| Formula | Case | Functional | Remark | Shortest S-Ta distance from the solute [Å] | Shortest S-Ir distance from the solute [Å] | Bader charge of the S solute [e] | Voronoi volume of the S solute [Å³] |
|---|---|---|---|---|---|---|---|
| S at the coincidence interface of Ir(111) with bcc Ta(110) | most stable solute site, one solute atom every 0.77 nm², 6:5 match of surface cells, rotated 19.5°, Ta strained 0.8% and -1.3% in-plane | r²SCAN | an idealized interface, with no sites tried inside the Ta | 2.22 | 3.01 | -1.45 | 13.3 |